hexagonal-phase La$_{2}$O$_{3}$(0001) hydroxylated to 10.0 OH groups/nm², reaction O-H* + HfCl4 → O-HfCl3* + HCl, surface cell area 1.20 nm², p = 10 Pa
functional: transition-state theory on r2SCAN+rVV10
remark: not checked against measurements; other bonds change too; the slab has a lower form; the surface has many forms, and lower ones may exist; with estimated vibrations
Arrhenius activation energy of desorption of the gaseous product (250 °C): 0.52 eV
log10 of the prefactor of desorption of the gaseous product in s⁻¹ (250 °C): 17.2
log10 of the rate constant of desorption of the gaseous product in s⁻¹ (250 °C): 12.2

Mo(HF)(NH)F adsorbed on Mo/N-terminated β-Mo2N(001)
functional: RPBE//rev-vdW-DF2
remark: the same calculation in rev-vdW-DF2 missed its lab check; some starts fell apart, so it may be short-lived
formation energy (against Mo(s), HF(g), NH3(g) and H2(g)): -0.84 eV

CsCl-type RuSi, at the r2SCAN equilibrium geometry
functional: r2SCAN+SOC
product ρλ of resistivity and mean free path (constant mean free path): 18.2 ×10⁻¹⁶ Ω m²

O interstitial in amorphous InGaZnO$_{4}$, site of a peroxide dumbbell at defect charge 0, one O lying 1.88 Å from Ga and 2.07 Å from Zn, its partner 2.00 and 2.22 Å from two Zn atoms, Fermi level at E$_{C}$, half of one O$_{2}$ molecule as reference
functional: hybrid DFT (HSE06)
remark: a learned potential made the glass; not checked against measurements, and a related check on crystals missed; one site in one model
formation energy (charge 0): 1.17 eV

gas-phase dissociation Si(OMe)(OEt)⁻ → Si(OEt) + OCH3⁻
functional: ωB97M-V//ωB97X-D3(BJ)
remark: not checked against measurements; more diffuse functions might bind the anion more; the ion is at best metastable
dissociation energy at 0 K: 3.01 eV

transformation of surface-bound Ti(NH$_{3}$)Cl$_{2}$ into surface-bound Ti(HCl)(NH$_{2}$)Cl on the nitrogen/titanium-terminated (100) face of TiN
functional: RPBE//rev-vdW-DF2
remark: this method puts whole depositions too far uphill
reaction energy (each species adsorbed separately): 1.51 eV

β-Ga$_{2}$O$_{3}$, complex of N on the O site and a Ga vacancy defect, charge +3, at a 4-fold site of Ga and a 3-fold site of O, C1 but nearly Cs symmetry, local vibrational mode: the 2nd highest of 3
functional: DFT (r2SCAN)
remark: its lab check passed, but had no case like this; the defect's name may not fit its relaxed structure
harmonic wavenumber: 1011 cm-1
harmonic wavenumber (¹⁵N in place of ¹⁴N at the defect's N): 987 cm-1

the reactant complex of the gas-phase oxidative addition Ru(tmm)(CO)2 + CH3CH2I → Ru(C2H5)(tmm)I(CO)2, singlet; tmm: trimethylenemethane
functional: r2SCAN-D4//ωB97X-D3(BJ)
remark: not checked against measurements
enthalpy at 298 K relative to the separated reactants: -100.5 kJ/mol

amorphous In-Zn oxide (In:Zn = 1:1), In atom (bonded to 5 O; 3.97 Å from the defect) at an O vacancy holding two H (charge +2; as one H on metal and a hydroxyl; the missing O was bonded to 4 In; nearest metals In at 1.9 Å, In at 2.2 Å, In at 2.3 Å, In at 2.3 Å and Zn at 3.5 Å)
functional: LAK on r2SCAN geometries
remark: such values missed their lab check, which had only other elements; a learned potential made the glass
quadrupole coupling C_Q of ¹¹⁵In: 208 MHz

methylated amorphous SiO2 (a model of SiOCH), with 2.8 Si-CH3 and 1.4 OH per nm², CF3C2H4SH adsorbed, 1.45 nm² cell
functional: rev-vdW-DF2//r2SCAN+rVV10
remark: not checked against measurements; one patch of a glass that a learned potential made; the slab may have a lower form
molecular adsorption energy (negative if bound): -0.65 eV

otherwise Cl-covered Si(001)-2×1, reaction AlCl3(g) → AlCl2* + Cl* (dissociative adsorption) at the two atoms of one dimer (bare Si and bare Si), 2.36 nm² cell
functional: r2SCAN+rVV10
remark: its k-points omit Γ, so the gap may be too wide
highest occupied level of the slab (before the step, relative to vacuum): -6.06 eV
lowest unoccupied level of the slab (before the step, relative to vacuum): -4.90 eV

gaseous cyclo[C(CHCH3)CHCHCHCH], partial pressure 10 Pa in 100 Pa of N$_{2}$
functional: unimolecular rate theory on ωB97M-V//PBE0-D3(BJ)
remark: this method missed its lab check on main-group rates; faster routes may be missing
log10 of an upper bound on the total one-step unimolecular decomposition rate in s⁻¹ (100 °C): -29.6
log10 of an upper bound on the total one-step unimolecular decomposition rate in s⁻¹ (200 °C): -19.8
log10 of an upper bound on the total one-step unimolecular decomposition rate in s⁻¹ (300 °C): -13.4
log10 of an upper bound on the total one-step unimolecular decomposition rate in s⁻¹ (400 °C): -8.9
temperature at which an upper bound on the total one-step unimolecular decomposition rate reaches 0.01 s⁻¹: 645 °C

sinoite (Si$_{2}$ON$_{2}$), Zn in an interstitial position, atoms exchanged with reservoirs of the pure elements
functional: rev-vdW-DF2 with HSE06 band edges
remark: a lower state may be missing; not checked against measurements
formation energy with Fermi level in mid gap: 3.15 eV
most stable charge with Fermi level in mid gap: 0.00 e

polar orthorhombic (Pca21) Hf0.5Zr0.5O2 with Y on 6.25% of the cation sites, compensating vacancies on 1.56% of the O sites and uncompensated vacancies on 3.12% of the O sites, stress-free, one quasi-random Hf15Zr15Y2O61 cell, uniform polarization reversal with oxygen crossing the cation planes, through Pbcm
functional: DFT-LDA
remark: not checked against measurements
switching barrier: 135.3 meV per formula unit
energy of the reversed state relative to the start, with the dopants left in place: 15.8 meV per formula unit
spontaneous polarization (half the charge switched along c): 65.9 μC/cm²

H interstitial close to the Ge(001)/GeO$_{2}$ interface, depth 4.2 Å in Ge (interface 1), bonded to 2 Ge in charge state +1 and to 1 Ge in charge state -1
functional: hybrid DFT (HSE06)
remark: one site in one model; a metastable level; its rebonding leaves an atom further out short of a bond; this method missed its lab check
transition level above valence band of Ge (0/-1): 0.33 eV
transition level below conduction band of Ge (0/-1): 0.34 eV
transition level above valence band of amorphous GeO2 (0/-1): 3.86 eV
transition level below conduction band of amorphous GeO2 (0/-1): 1.32 eV

loss of one H atom from adsorbed CH$_{3}$N(C)CH$_{2}$CN(CH$_{3}$)CH$_{3}$ to the Ni(111) surface, leaving CH$_{3}$N(C)CH$_{2}$CN(CH$_{2}$)CH$_{3}$* and H*
functional: rev-vdW-DF2
remark: not checked against measurements
reaction energy (each species adsorbed separately): -0.09 eV